First-principles data

AlB₃N₂P₂ (space group Cm) by evGW0@r²SCAN -> onset of strong absorption (10 per μm) 3.620 eV, reflectance at 589 nm 19.93 %, refractive index at 589 nm 2.613, extinction coefficient at 589 nm 0.000, refractive index at 193 nm 2.647, extinction coefficient at 193 nm 1.329